When FOP (space group P2₁) (+3.6% uniaxial strain along [001], other dimensions held) is calculated with SG4 (remark: doubtful), the hole mass (harmonic mean over directions) is 1.343 m_e.
We ran r2SCAN on Ca₂Pb₂Sb₂Se (space group I4/mmm) and found that its hole mass (harmonic mean over directions) is 0.174 m_e.
When beta-NaFeO2-type GeN₂Zn (-1% uniaxial strain along [001]) is calculated with PBEsol+D3(BJ), the hole mass (harmonic mean over directions) is 0.470 m_e.
When S (space group C2/c) (at 8 GPa) is calculated with HSE06+D3 (remark: doubtful), the hole mass (harmonic mean over directions) is 1.273 m_e.
When O₃Sr₂Zn (space group P-3m1) is calculated with rMS-RPBEl (remark: doubtful), the hole mass (harmonic mean over directions) is 1.220 m_e.
We ran rev-vdW-DF2 on Cd₅HgS₃Se₃ (space group P3m1) (remark: doubtful: the gap is so narrow that the bands may be inverted) and found that its hole mass (harmonic mean over directions) is 0.104 m_e.
When AgAuK₂S₂ (space group C2/m) is calculated with EV93, the hole mass (harmonic mean over directions) is 1.157 m_e.
When BC₅Cl₂MnO₅ (space group Fdd2) (at 1 GPa) is calculated with optB88-vdW (remark: doubtful), the hole mass (harmonic mean over directions) is 6.628 m_e.
When AlCa₂O₆Ta (space group Fm-3m) (on the lattice of Sr2AlTaO6) is calculated with r2SCAN (remark: doubtful), the hole mass (harmonic mean over directions) is 1.175 m_e.
We ran LDA on GaAlN2 (space group Cm) (+1.5% biaxial strain in the (100) plane) and found that its hole mass (harmonic mean over directions) is 0.534 m_e.
We ran r²SCAN+D3(BJ) on MgHfO3 (space group P4mm) (remark: doubtful) and found that its hole mass (harmonic mean over directions) is 1.718 m_e.
When cotunnite HfO₂ (space group Pnma) (-1.5% biaxial strain in the (001) plane) is calculated with PBEsol, the hole mass (harmonic mean over directions) is 0.973 m_e, the energy relative to the unstrained cell is 6.819 meV/atom and the mean in-plane stress, positive in tension is -7.437 GPa.